Computed values

Compound  Space group  measured  Theory  Remark  E_f [eV atom⁻¹]
AsGa8N4P2Sb  Cm, monoclinic  -  hybrid DFT (HSE06)  -  -0.09
GaN4Sc2Y  Cm, monoclinic  -  DFT (PBEsol)  -  -1.48
NdTe3  Cmcm, orthorhombic  -  PET-OMat-S (machine-learned potential)  doubtful: it includes the strain energy of another functional's geometry  -0.98
CuGaSi2O6  R3  -  DFT (LDA)  -  -2.40
S7SeSn2Ti2  P3m1, trigonal  -  vdW-DF3-opt2  doubtful: it includes the strain energy of another functional's geometry  -0.93
Y3Ni2Hg3  P-62m  -  OFR2  doubtful: it includes the strain energy of another functional's geometry  -0.49
Pb3Se2Sn2Te3  R-3m, rhombohedral  -  DFT (PBEsol)  -  -0.40
CrS  P63/mmc  CrS (phase not stated): formation enthalpy -150.5 kJ/mol, or -0.7799 eV/atom (298.15 K)  RPA@PBEsol  not the ground state; doubtful: it includes the strain energy of another functional's geometry  -0.60